Simulation summary

ordered Ge0.75Si1.25C (Pm), (100) biaxial strain, ε = -0.8% by r²SCAN (remark: doubtful) => energy relative to the unstrained cell 1.236 meV/atom
ordered SrZr0.5Ti0.5O3 (Fm-3m), [001] axis strained by -3%, remaining dimensions unchanged by PBE => energy relative to the unstrained cell 13.45 meV/atom, uniaxial stress, positive in tension -11.05 GPa
monoclinic Li2ZrO3 (C2/c), (001) biaxial strain, ε = +0.5% by rigid-ion Morse (force field) => energy relative to the unstrained cell 0.319 meV/atom, mean in-plane stress, positive in tension 0.996 GPa
Co3Au (Pm-3m), [111] axis strained uniaxially by +4.5% by PET-OMat-S (machine-learned potential) => energy relative to the unstrained cell 20.93 meV/atom, uniaxial stress, positive in tension 11.41 GPa
NaYF4 (R-3m), [0001] axis strained uniaxially by +0.5% by PET-MAD-S 1.6 (machine-learned potential) => energy relative to the unstrained cell 0.070 meV/atom, uniaxial stress, positive in tension 0.320 GPa
BaCl2 (P-62m), [11-20] axis strained uniaxially by -1.5% by SevenNet-l3i5+D3(BJ) (machine-learned potential) => energy relative to the unstrained cell 0.719 meV/atom, uniaxial stress, positive in tension -0.531 GPa
Ge7Si5 (Cm), +4.5% shear strain between [001] and [010] by GFN1-xTB (tight binding) => energy relative to the unstrained cell 5.140 meV/atom, shear stress 1.561 GPa
CsBiF6 (R-3), +5.4% shear, axes [1-100] and [0001] by PET-MAD-S 1.6 (machine-learned potential) => energy relative to the unstrained cell 0.404 meV/atom, shear stress 0.172 GPa